Calculated properties

Within LAK on r2SCAN geometries, a Zn atom (bonded to 3 O; 3.43 Å from the defect) at interstitial H (charge -1; as H on metal; nearest metals Zn at 1.7 Å, Zn at 1.8 Å, Zn at 2.6 Å, Zn at 3.3 Å and Zn at 3.3 Å) in non-crystalline Ga-Zn oxide of metal composition Ga:Zn = 1:5 (remark: such values missed their lab check; a learned potential made the glass; usually not the lowest form at this charge) is found to have a ⁶⁷Zn NQCC (C_Q) of 59.7 MHz.
Within r2SCAN, a Zn atom (bonded to 4 O at 1.94 to 2.08 Å) in amorphous InGaZnO4 generated with a cooling rate of 3 K/ps (quenched sample no. 7, free of defects) (remark: such values missed their lab check; a learned potential made the glass) is found to have a ⁶⁷Zn NQCC (C_Q) of 22.8 MHz and an asymmetry parameter of the nuclear quadrupole interaction of 0.12.
A Zn atom (bonded to 5 O at 1.96 to 2.45 Å) in non-crystalline In-Zn oxide of metal composition In:Zn = 1:3 (quenched sample no. 2, free of defects) was studied in r2SCAN with semicore states (remark: such values missed their lab check; a learned potential made the glass), where its ⁶⁷Zn NQCC (C_Q) equals 17.7 MHz.
A Zn atom (bonded to 3 O; to 4 O without the defect; 2.37 Å from the defect) at an O vacancy holding one H (charge +1; as H on metal; the missing O was bonded to 1 In, 1 Ga and 1 Zn; nearest metals Ga at 1.8 Å, In at 2.1 Å, Zn at 2.4 Å, In at 3.2 Å and Zn at 3.3 Å) in amorphous InGaZnO_x (In/Ga/Zn molar ratio 4/2/3) was studied in LAK on r2SCAN geometries (remark: such values missed their lab check; a learned potential made the glass), where its ⁶⁷Zn NQCC (C_Q) equals 54.1 MHz.
A Zn atom (bonded to 4 O at 1.89 to 2.05 Å) (the lower in coupling of 2 such) in non-crystalline Ga-Zn oxide of metal composition Ga:Zn = 1:2 (quenched sample no. 1, free of defects) was studied in LAK on r2SCAN geometries (remark: such values missed their lab check; a learned potential made the glass), where its ⁶⁷Zn NQCC (C_Q) equals 25.7 MHz.
Within r2SCAN, a Zn atom (bonded to 4 O; 2.89 Å from the defect) at interstitial H (charge -1; as H on metal; nearest metals Ga at 1.6 Å, Zn at 2.6 Å, Zn at 2.9 Å, Zn at 3.0 Å and Zn at 3.0 Å) in amorphous InGaZnO_x (In/Ga/Zn molar ratio 1/1/4) (remark: such values missed their lab check; a learned potential made the glass; usually not the lowest form at this charge) is found to have a ⁶⁷Zn NQCC (C_Q) of 14.6 MHz and an asymmetry parameter of the nuclear quadrupole interaction of 0.28.
Within LAK on r2SCAN geometries, a Zn atom (bonded to 5 O; 3.39 Å from the defect) at interstitial H (charge -1; as H on metal; nearest metals Ga at 1.6 Å, Ga at 2.3 Å, Zn at 2.6 Å, Zn at 3.1 Å and Zn at 3.3 Å) in amorphous InGaZnO_x (In/Ga/Zn molar ratio 1/3/6) (remark: such values missed their lab check; a learned potential made the glass; usually not the lowest form at this charge; the sign means little, as η is near 1) is found to have a ⁶⁷Zn NQCC (C_Q) of 14.0 MHz.